Calculated properties

| Compound | Symmetry | Case | Functional | Remark | Result |
|---|---|---|---|---|---|
| SiH3⁺ + GeH3 + 2e⁻ fragmentation channel of gas-phase GeH3(SiH3) under electron impact | - | - | ωB97M-V//ωB97X-D3(BJ) | not checked against measurements | thermochemical threshold energy at 0 K 11.08 eV |
| the gas-phase reaction Ti(OMe)4 → Ti(OMe)3 + OMe | - | - | ωB97M-V//PBE0-D3(BJ) | not checked against measurements; unsure, as CCSD(T) disagrees | bond dissociation enthalpy at 298 K 370.1 kJ/mol; Gibbs energy of reaction at 298 K and 1 bar 310 kJ/mol; Gibbs energy of reaction at 500 K and 1 bar 267 kJ/mol; Gibbs energy of reaction at 700 K and 1 bar 224 kJ/mol |
| gaseous TeH(OMe) | - | name: hydrido(methoxo)tellurium | binary-encounter-Bethe (BEB) theory on Hartree-Fock orbitals with an ωB97M-V threshold | not checked against measurements | peak total electron-impact ionization cross section 9.45 Å²; electron energy at the peak of the ionization cross section 68 eV |
| Ti-O bond breaking by HF(aq) in TiO2 modeled as a Ti(OH)2F-OTi(OH)3 cluster | - | pathway with the entering group first bound to the metal, at 1 M etchant with 3 more explicit waters | r²SCAN-D4/SMD//B3LYP-D4 | this method missed its lab check; includes the metal's uptake of water; the metal may hold too few waters; forms with a further bridge, which can be much lower, were left out | Gibbs energy of the product complex relative to the separated reactants (25 °C) -13.2 kJ/mol |
| Ta in place of one Ir atom 2.2 Å below the stepped Ir(211) surface | - | - | r²SCAN+rVV10 on rescaled rev-vdW-DF2 geometries | the same calculation in rev-vdW-DF2 missed its lab check on pure metals | substitution energy (Ta taken from solid Ta, Ir returned to solid Ir) -2.65 eV; segregation energy (from the like site 4.6 Å deep, negative if this site is favored) -0.52 eV |
| CuAu-type InGaAs2 | - | tungsten-on-gallium substitution, chemically ordered alloy, most stable configuration at every charge state | DD-r²SCAN | not checked against measurements | lowest principal value of the elastic dipole (positive if it expands the crystal) (charge +1, Fermi level at the valence band top) -0.1 eV; middle principal value of the elastic dipole (positive if it expands the crystal) (charge +1, Fermi level at the valence band top) 3.0 eV; highest principal value of the elastic dipole (positive if it expands the crystal) (charge +1, Fermi level at the valence band top) 3.0 eV |
| gas-phase reaction Ga(Me-amd) + H2O → Ga(OH) + HMe-amd | - | Me-amd: N,N'-dimethylacetamidinato | transition-state theory on ωB97M(2)//PBE0-D3(BJ) | not checked against measurements; the saddle lies below the separated products; the reactants first form a complex; the barrier from the reactants' complex may be much higher | log10 of the rate per molecule in s⁻¹ under 100 Pa of the co-reactant (200 °C) 3.6; log10 of the rate per molecule in s⁻¹ under 100 Pa of the co-reactant (300 °C) 3.3; log10 of the rate per molecule in s⁻¹ under 100 Pa of the co-reactant (400 °C) 3.1 |
| HfO2:Sr (Pca2₁, 6.25% cation-site substitution, 3.12% of O sites vacant for charge balance) | - | (001) film, -2% epitaxial strain, one Hf30Sr2O62 SQS supercell | GGA-PBEsol | not checked against measurements | mean static permittivity (at fixed strain) 21.1; static permittivity normal to the film (at fixed strain) 22.8; mean optical permittivity 5.04; static permittivity along the long axis a (at fixed strain) 19.1; static permittivity along b (at fixed strain) 21.3; static permittivity along the polar axis c (at fixed strain) 22.8 |
| Zr(NEtMe)4 adsorbed on Si(111), with one H on each top Si atom | - | molecular adsorption, coverage 0.65 nm⁻² | RPBE-D3//r²SCAN+rVV10 | not checked against measurements | adsorption energy (negative if bound) -0.66 eV |
| adsorbate-free Si0.75Ge0.25(001)-(2×1) | - | reaction SiH2Cl2(g) → SiHCl2* + H* (dissociative adsorption) at the two atoms of one dimer (bare Si and bare Si), 2.41 nm² slab cell | transition-state theory on HSE06-D3(BJ)//r²SCAN+rVV10 | r2SCAN+rVV10 missed its lab check on barriers; one random arrangement of the alloy | log10 of the rate constant of crossing the barrier in s⁻¹ (from the adsorbed state, 800 °C) 10.5; log10 of the rate constant of crossing the barrier in s⁻¹ (from the adsorbed state, 1000 °C) 10.6 |
| monoclinic (P21/c) Hf0.5Zr0.5O2 with Nb on 12.5% of the cation sites and N on 6.25% of the anion sites | - | stress-free, one quasi-random Hf14Zr14Nb4O60N4 cell | r²SCAN+rVV10 | not checked against measurements | Hill bulk modulus 199 GPa; Hill shear modulus 100 GPa |
| dissociation of adsorbed N(CH3)2 into adsorbed CH3NCH2 and adsorbed H on the Si-terminated (021) surface of C49-TiSi2 (indexed with a < c < b) | - | - | harmonic transition-state theory on r²SCAN+rVV10//rev-vdW-DF2 | the same calculation in rev-vdW-DF2 missed its lab check on barriers | log10 of the forward rate constant in s⁻¹ (200 °C) -0.9; log10 of the forward rate constant in s⁻¹ (300 °C) 1.5; log10 of the forward rate constant in s⁻¹ (400 °C) 3.2; log10 of the backward rate constant in s⁻¹ (300 °C, per site at unit coverages) 2.8 |
| pair of neutral N and Ge atoms in vacuum | - | lowest state found, E(AB) − E(A) − E(B) | scalar-relativistic CCSD(T) | not checked against measurements | interaction energy (1.5 Å apart) -2.774 eV |
| gas-phase reaction ZrCl3(NSi2H6) → ZrCl3 + NSi2H6 | - | NSi2H6: disilylamido | a collision-limit estimate on PBE0-D3(BJ) | not checked against measurements | log10 of an upper bound on the high-pressure rate constant in s⁻¹ (200 °C) -29.0; log10 of an upper bound on the high-pressure rate constant in s⁻¹ (300 °C) -20.5; log10 of an upper bound on the high-pressure rate constant in s⁻¹ (400 °C) -14.6 |
| gas-phase electron-impact dissociative ionization e + BOI → BO⁺ + I + 2e | - | - | CCSD(T)//ωB97X-D3(BJ) | not checked against measurements | thermochemical threshold energy at 0 K 16.54 eV |
| single Ru atom on freestanding pristine monolayer 1H-WSe2 | - | - | r²SCAN+rVV10 | this method missed its lab check | binding energy (at its deepest site, against the free atom, positive if bound) 2.18 eV; energy relative to the free atom (at the transition state for passing through) -0.58 eV; energy relative to bulk Ru (at its deepest site) 4.50 eV; energy relative to bulk Ru (at the transition state for passing through) 6.09 eV |
| the reaction H2O* + Cl* → HCl* + OH* on Si-terminated tetragonal MoSi2(112) | - | - | optB88-vdW//rev-vdW-DF2 | not checked against measurements | reaction energy (each species adsorbed separately) 0.28 eV |
| the gas-phase dissociative ionization e⁻ + SnH3(tBu) → SnH2(tBu)⁺ + H + 2 e⁻ | - | - | B2GP-PLYP-D3(BJ)//ωB97X-D3(BJ) | not checked against measurements | thermochemical threshold energy at 0 K 9.92 eV |
| gas-phase dissociation MgCl(OSiMe3) → Mg(OSiMe3) + Cl | - | - | ωB97M-V//ωB97X-D3(BJ) | not checked against measurements | bond dissociation energy at 0 K 4.86 eV |
| clean (0001) surface of ruthenium | - | reaction Ru(EtCp)2 → C14H17Ru* + H* (by C-H scission; Ru(EtCp)2 = bis(ethylcyclopentadienyl)ruthenium) at a full inhibitor layer of butylamine (bound by BuNH2 → C4H10N* + ½ H2; 2.5 per nm²), lateral cell area: 1.57 nm² | r²SCAN+rVV10 | not checked against measurements | reaction energy (from the separated reactants to the adsorbed products) -0.70 eV |
| clean (111) surface of platinum | - | MoO2Cl2 adsorbed on a full inhibitor layer of bis(dimethylamino)dimethylsilane (bound by SiMe2(NMe2)2 → SiC6H17N2* + ½ H2; 1.2 per nm²), less one molecule per cell,, at a gas pressure of 10 Pa, in a 1.67 nm² simulation cell | transition-state theory on optB88-vdW//r²SCAN+rVV10 | not checked against measurements; with estimated vibrations | log10 of the equilibrium fractional coverage by the intact molecule, ignoring reactions (400 °C) -5.6 |
| amorphous In-Ga-Zn-O (In:Ga:Zn = 5:1:6) | - | O atom (neighbours In at 2.05 Å (which has 5 O), In at 2.15 Å (5 O), In at 2.31 Å (6 O), In at 2.54 Å (6 O); 2.59 Å from the defect) at an O vacancy (charge +2; the missing O was bonded to 3 In and 1 Zn; nearest metals In at 2.4 Å, In at 2.5 Å, Zn at 2.7 Å, In at 2.9 Å and Zn at 3.1 Å) | r²SCAN with half a core hole | such values missed their lab check; a learned potential made the glass | shift of the onset of the O K-edge absorption (relative to the same atom without the defect) -1.03 eV; shift of the centroid of the O K-edge absorption (relative to the same atom without the defect) -0.22 eV |
| the aqueous cleavage of the Si-O bond of Si(CH3)2F-OSiH3 (a cluster model of a low-k organosilicate) by HF2⁻ | - | 3 further explicit waters, etchant at 1 mol/L, associative path | ωB97M-V/SMD//B3LYP-D4 | this method missed its lab check; the change with temperature is unreliable | Gibbs energy barrier at 80 °C (largest rise from the reactants or any minimum reached first) 69.2 kJ/mol; log10 of the Eyring rate per bond in s⁻¹ (80 °C, 1 mol/L of etchant) 2.6 |
| gaseous CHBrI | - | name: bromoiodomethyl radical | ωB97X-D3(BJ) | - | Hirshfeld spin population on the Br atom 0.16; Hirshfeld spin population on the I atom 0.15 |
| a Ge vacancy near the interface of SiO2 on Si0.75Ge0.25(001) strained to Si | - | 6.3 Å into the Si0.75Ge0.25 from interface 1, at a site bonded to 1 Ge + 3 Si | HSE | one site in one model | net spin moment (charge state +1) 1 μB; shortest distance across the vacancy, Si-Ge (charge state +1) 3.00 Å; largest Hirshfeld spin of one atom, on Si (charge state +1) 0.45 μB |
| the gas-phase reaction PH2(NEt2) → PH2 + NEt2 | - | - | ωB97M(2)//PBE0-D3(BJ) | not checked against measurements | bond dissociation enthalpy at 298 K 278.1 kJ/mol |
| pristine copper (111) substrate | - | F atom (in F3S, which has no bond to the surface; bonded to S; one of 3 alike) of reacted SF6 (split into F3S (with no bond to the surface) and 3 × F (on Cu)), adsorbate coverage of 1.14 per nm² | r²SCAN on r²SCAN+rVV10 geometries | other products may be lower; a charge-transfer final state, so the main line may lie higher | Bader charge of F (with the core hole, counting its charge) 0.01 e; adsorbate's gain of Bader electrons with the core hole (which overstates the charge transfer) 0.70 |
| gaseous [Li(OEt)]2 | - | - | PBE0-D3(BJ) | - | shortest Li-O distance (centre to ligand) 1.768 Å; longest Li-O distance (centre to ligand) 1.778 Å; intrinsic atomic orbital charge on the central Li 0.88 e; Bader charge on the central Li 0.90 e; distance between the two central atoms 2.239 Å |
| CuAu-ordered GaAlAs2 | P-4m2 | Li on Al's site, an ordered alloy, with the pure elements as reservoirs | r²SCAN with HSE06 band edges | not checked against measurements | formation energy with Fermi level in mid gap 1.18 eV; most stable charge with Fermi level in mid gap -2 e |
| α-cristobalite SiO2(101) with 4.9 single silanols per nm² | - | Hf atom (in Cl3H2HfO3Sn; bonded to 2 O and 3 Cl) of the adsorbed product of the step Sn-O-H* + HfCl4 → Sn-O-HfCl3* + HCl (earlier: SnCl4 binds at O-H and loses Cl as HCl, then H2O replaces the grafted group's Cl with OH, releasing HCl (three times)), coverage 0.61 per nm² | HSE06 ΔSCF on r²SCAN+rVV10 geometries | its lab check passed, but had no case like this; its calibration, in a metal, may not carry over; the product may have lower forms; less sure for a transition metal in a compound | core-level Hf 4f7/2 binding energy (from the vacuum level of the adsorbate-free surface, calibrated to one measured line) 23.11 eV |
| Mo_6 on clean ZrN(100) | - | most favorable lying-down configuration | r²SCAN+rVV10 | - | shortest Mo-Mo distance within the cluster 2.33 Å; shortest distance to a surface N atom 2.05 Å; net Bader charge on the cluster -0.44 e; net Hirshfeld spin moment on the cluster 3.0 μB; adhesion energy against the free cluster frozen in this shape (positive if bound) 14.40 eV |
| gas-phase reaction Ge(iPr-amd)2 + H2O → Ge(OH)(iPr-amd) + HiPr-amd | - | iPr-amd: N,N'-diisopropylacetamidinato | ωB97M(2)//PBE0-D3(BJ) | not checked against measurements; the reactants first form a complex; the barrier from the reactants' complex may be much higher | activation enthalpy at 298 K (one step, from separated reactants) 0.4 kJ/mol |